When a hafnium substitutional on aluminum in V2AlC in P63/mmc is calculated with DFT-r2SCAN, the Hf site moment, m(Hf) is 0 μ_B, the relaxation volume is 6.9 Å^3, the shortest hafnium-vanadium distance is 2.78 Å and the shortest hafnium-aluminum distance is 2.91 Å.